Q: What does r2SCAN+rVV10 give for LaBi2O4I (P4/mmm, #123)?
A: The formation energy with respect to competing phases is -74 meV per atom.